First-principles data

We ran PBEsol on HSE06 geometries on a vacant gallium site in alpha-gallium nitride (charge 0, spin 3/2, about C3v symmetry, nucleus: N with 3 Ga at 1.92 Å, with the most spin, mean of 4 alike) and found that its ¹⁴N isotropic hyperfine coupling constant is 8.59 MHz, its ¹⁴N dipolar HFCC A_dip (A∥ = A_iso + 2A_dip) is 8.66 MHz, its e²Qq/h (¹⁴N) is 2.02 MHz and its net unpaired spin inside the atomic Voronoi polyhedron is 0.583 electrons.

When silicon substituting for aluminum in w-aluminum nitride (charge 0, spin 1/2, about Cs symmetry, nucleus: N with 1 Si at 1.80 Å and 3 Al at 1.90 to 1.94 Å, 1.8 Å from the atom with the most spin, mean of 2 alike) is calculated with HSE06 hybrid DFT (remark: this charge is never the stable one), the ¹⁴N isotropic hyperfine coupling constant is 47.8 MHz, the ¹⁴N dipolar HFCC A_dip (A∥ = A_iso + 2A_dip) is 2.30 MHz, the e²Qq/h (¹⁴N) is 0.92 MHz, the asymmetry parameter η is 0.40, the net unpaired spin inside the atomic Voronoi polyhedron is 0.073 electrons and the s-orbital spin population in the atom's PAW sphere is 0.015 electrons.